Compound & Space group & Method & Shear sound speed (polycrystalline) [km/s] & Debye temperature ΘD from the average sound velocity [K] \\
\hline
Cs4Co2Se3SF2 & Cm & GGA-PBEsol & 2.143 & 250.4 \\
monoclinic Co4Pd3Pt2Ni4 & Cm & PET-OMat-S (machine-learned potential) & 2.535 & 361.3 \\
monoclinic ordered TiTa0.5Nb0.5Co2Al2 & Cm & PET-OMat-S (machine-learned potential) & 3.154 & 434.2 \\
monoclinic Li2AlPt3Pd6 & C2/m & r²SCAN & 2.103 & 289.7 \\
monoclinic ordered CsRhSe0.5S1.5 & Cm & MACE-MPA-0 (machine-learned potential) & 2.290 & 264.3 \\
tetragonal Ti4VFe5 & P4/mmm & GGA-PBEsol & 3.623 & 524.2 \\
triclinic Au2CuAg3In8 & P1 & MACE-MPA-0 (machine-learned potential) & 1.194 & 141.7 \\
monoclinic Sc6Co3AsP2 & C2 & r²SCAN & 3.577 & 463.4 \\